DFT results

ordered Mg0.5Zn0.5O in R3m, under biaxial strain of +2% in the (0001) plane | DFT-PBE | static k value 8.3
AlGaO3 in R3c, +1.2% biaxial strain in the (0001) plane | DFT-r2SCAN | lowest optical phonon frequency at Γ (imaginary shown as negative) 190.9 cm^-1 | average ε∞ 3.563 | static refractive index n(0) averaged over directions 1.888 | birefringence Δn (ne − no) -0.038
Hg3Sb in Pmmm | DFT-PBE | D(E) averaged from about 0.2 eV below to about 0.2 eV above EF 0.426 states/eV per atom | mean Fermi speed 9.108 10⁵ m/s
HfZrO4 in P21 | MACE-MPA-0 (machine-learned potential) | volume per atom 11.5 Å3/atom
Li2FeBO4 in Pc | DFT-r2SCAN | magnetic moment per atom 0.00 μ_B/atom
ordered Zn0.5Hg0.5Te in R3m, under biaxial strain of -1% in the (0001) plane | PET-OMAD-S (machine-learned potential) | volume per atom 30.9 Å3/atom
Y2InGaO6 in P-6m2, +1% uniaxial strain along [1-100] | DFT-PBEsol | volume per atom 13.2 Å3/atom
Pb4Na9 in Cmcm | optB88-vdW | D(E) averaged from about 0.4 eV below to about 0.4 eV above EF 0.296 states/eV per atom
2H-aluminium nitride | DFT-PBE | average ε∞ 4.522 | static refractive index n(0) averaged over directions 2.127 | birefringence Δn (ne − no) 0.051; vs experiment: electronic permittivity = 4.6, refractive index = 2.2
ordered Ge0.25Sn0.75O, two-dimensional structure | PW91 | electron affinity 2.77 eV
RhLaGe3 in I4mm, under biaxial strain of +1.5% in the (110) plane | MACE-MPA-0 (machine-learned potential) | strain energy 4.420 meV atom⁻¹ | half-trace of the in-plane stress tensor (compression negative) 2.308 GPa
ordered Sn0.2Si0.8C in R3m, ε_[0001] = +0.8%, uniaxial | DFT-PBE | volume per atom 11.7 Å3/atom